Simulation summary

Compound  Space group  Functional  Fermi-level DOS projected onto Te 5p orbitals (per eV per Te atom)
monoclinic Ag<sub>3</sub>Bi<sub>2</sub>GeTe<sub>6</sub>  #12  r2SCAN+rVV10  0.38